Computed values

## Y-Co-Ga compound Y2Co2Ga (space group P4/mbm, No. 127)
PBEsol results
elastic tensor component C13: 81.70 GPa
elastic tensor component C33: 131.3 GPa
elastic tensor component C44: 55.08 GPa
frequency of the highest optical mode at Γ in the computed cell: 255.6 cm-1
max. atomic spin moment m_s: 0.417 Bohr magnetons
Voigt-Reuss-Hill Poisson ratio ν_VRH: 0.318